formula; system; theory; remark; total energy referenced to the polar state [meV per 5-atom cell]
an α-In2Se3-type monolayer of In2Se3; at +4% biaxial strain, in a form with sixfold metals and the middle anion centred (AbCaB), on the polar form's lattice; DFT-r2SCAN; not checked against measurements; 321.29